We ran r2SCAN on AlTa₄S₈ (space group P6₃/mmc) and found that its density is 7.20 g/cm³, its energy above competing phases is -18 meV/atom, its cohesive energy is 5.81 eV/atom and its states at Fermi level is 0.25 per eV per atom. We ran HSEsol on Zn₈Ga₄NbSb₃N₁₆ (space group P1) and found that its density is 6.36 g/cm³ and its energy above competing phases is 22 meV/atom. When Ba₄CoTa₂NbO₁₂ (space group R3̄m) is calculated with r2SCAN, the density is 7.59 g/cm³, the energy above competing phases is 44 meV/atom, the cohesive energy is 6.53 eV/atom and the states at Fermi level is 0.18 per eV per atom. We ran r²SCAN+rVV10 on NiPd₃Te₄Se₄ (space group P3m1) and found that its density is 7.76 g/cm³, its energy above competing phases is 21 meV/atom, its cohesive energy is 3.58 eV/atom and its states at Fermi level is 0.44 per eV per atom. When BiFe₂O₅ (space group Pbam) is calculated with r²SCAN+U, the density is 6.91 g/cm³. We ran r2SCAN on PtSO4 (space group Im-3m) and found that its density is 3.94 g/cm³, its energy above competing phases is 121 meV/atom and its cohesive energy is 4.20 eV/atom. When Mg₉NiAg₆ (space group Pm3̄m) is calculated with r2SCAN, the density is 5.36 g/cm³, the energy above competing phases is 21 meV/atom, the cohesive energy is 2.49 eV/atom and the states at Fermi level is 0.33 per eV per atom. We ran PBEsol on La3Zr4Ti2N9 (space group C2/m) and found that its density is 7.26 g/cm³, its energy above competing phases is 62 meV/atom and its states at Fermi level is 0.32 per eV per atom. We ran r²SCAN+rVV10 on Pd₄₃Se₆ (space group Cmm2) and found that its density is 10.50 g/cm³, its energy above competing phases is 37 meV/atom, its cohesive energy is 4.30 eV/atom and its states at Fermi level is 1.04 per eV per atom. When OsAsP (space group Pbca) is calculated with r2SCAN, the density is 9.94 g/cm³, the energy above competing phases is 157 meV/atom, the cohesive energy is 5.05 eV/atom and the states at Fermi level is 0.46 per eV per atom. We ran r2SCAN on VPd₇Al₁₂ (space group P3m1) (no spin) and found that its density is 5.81 g/cm³, its cohesive energy is 4.47 eV/atom and its states at Fermi level is 0.422 per eV per atom. When (H3O)8Sn3(XeCl4)Cl20·32H2O (space group P-1) (no spin) is calculated with r²SCAN+rVV10, the density is 1.97 g/cm³ and the cohesive energy is 3.35 eV/atom. We ran r²SCAN+rVV10 on Cd3BeTe4 (space group Pmn21) and found that its density is 5.73 g/cm³, its energy above competing phases is 14 meV/atom and its cohesive energy is 2.73 eV/atom. We ran r2SCAN on Rb₂MgBr₂Cl₂ (space group I4/mmm) and found that its density is 3.10 g/cm³, its energy above competing phases is 63 meV/atom and its cohesive energy is 3.24 eV/atom. When indium(I) sulfide (In₂S) (space group R3̄m) is calculated with r²SCAN+rVV10, the density is 5.89 g/cm³, the energy above competing phases is 84 meV/atom, the cohesive energy is 3.18 eV/atom and the states at Fermi level is 0.29 per eV per atom. In experiments on In2S (phase not stated), the density is 5.87 g/cm³. We ran r2SCAN on Ra₂BaLaPd₄ (space group Pm) and found that its density is 7.89 g/cm³, its energy above competing phases is 64 meV/atom, its cohesive energy is 3.72 eV/atom and its states at Fermi level is 0.47 per eV per atom. When Y2Si2O7 (space group Fd-3m) is calculated with r2SCAN, the density is 5.17 g/cm³ and the cohesive energy is 6.76 eV/atom. When Y2Si2O7 (phase not stated) is measured, the density is 4.06 g/cm³. We ran r²SCAN+U+rVV10 on copper molybdate-III and found that its density is 5.65 g/cm³ and its energy above competing phases is -33 meV/atom. When Li₂Sr₂GaAlN₄ (space group P1̄) is calculated with r2SCAN, the density is 4.41 g/cm³, the energy above competing phases is 37 meV/atom and the cohesive energy is 4.13 eV/atom. We ran r2SCAN on inverse perovskite Ca₃SnO and found that its density is 3.79 g/cm³, its energy above competing phases is -60 meV/atom and its cohesive energy is 4.28 eV/atom. When InGaSe3 (space group P3m1) is calculated with r²SCAN+rVV10, the density is 5.53 g/cm³ and the cohesive energy is 3.43 eV/atom. We ran r²SCAN+D4 on TaWSe4 (space group P3m1) and found that its density is 8.69 g/cm³, its energy above competing phases is 40 meV/atom and its states at Fermi level is 0.26 per eV per atom. In the lab, W0.50Ta0.50Se2 (alloy, CdCl2 type, R-3m) shows a density of 8.999 g/cm³ (powder, X-ray density). We ran r2SCAN on hafnium diarsenide (HfAs₂) (space group Pnnm) and found that its density is 9.46 g/cm³, its energy above competing phases is 43 meV/atom, its cohesive energy is 4.86 eV/atom and its states at Fermi level is 0.08 per eV per atom. When CsIr₁₀Zn₄Al₄As₂ (space group P4/mmm) is calculated with r2SCAN, the density is 12.65 g/cm³, the energy above competing phases is 71 meV/atom, the cohesive energy is 5.25 eV/atom and the states at Fermi level is 0.30 per eV per atom.